First-principles data

DD-RSH-CAM predicts that a W-for-Hf substitution (W<sub>Hf</sub>) in baddeleyite-type HfO<sub>2</sub> has an emission bandwidth at 300 K for electron capture by a center of charge +2 of 0.72 eV.

DD-RSH-CAM gives H on O's site in tetragonal PbTiO3 (P4mm) (on the 1b site with 1 Ti neighbours at a mean 1.76 Å) (remark: this method missed its lab check on levels) a PL FWHM (300 K, hole capture, initial charge 0) of 0.78 eV.